At the PET-OMAD-S (machine-learned potential) level, tetragonal Ta2AlRh5 [P4/mmm] (far configuration) shows a defect pairing energy (negative when pairing is favourable) of 0.736 eV.
At the MACE-MPA-0 (machine-learned potential) level, monoclinic PdPt9Al6 [Pm] (far configuration) shows a defect pairing energy (negative when pairing is favourable) of -0.009 eV.
According to MACE-MPA-0 (machine-learned potential), tetragonal Mn3Ir2Pt10Ga [P4mm] (middle impurity pair) has a defect pairing energy (negative when pairing is favourable) of 0.046 eV.
According to HISS, monoclinic Hf2Zr4Nb2CN7 [Cm] (far configuration) (remark: doubtful: it includes the strain energy of another functional's geometry) has a defect pairing energy (negative when pairing is favourable) of -0.050 eV.
According to HSE06, triclinic Pt14BiSi20 [P1] (far configuration) (remark: doubtful: it includes the strain energy of another functional's geometry) has a defect pairing energy (negative when pairing is favourable) of -0.119 eV.
According to HSE06, orthorhombic Mg7AlPt4 [Imma] (far configuration) (remark: doubtful: it includes the strain energy of another functional's geometry) has a defect pairing energy (negative when pairing is favourable) of 0.075 eV.
At the PET-MAD-S 1.6 (machine-learned potential) level, Mg4Ag4Zn7Ga [C2/m] (close pair) shows a defect pairing energy (negative when pairing is favourable) of -0.025 eV.
At the PET-OMat-S (machine-learned potential) level, Li3Ta3O8N [P1] (far pair) shows a defect pairing energy (negative when pairing is favourable) of 0.471 eV.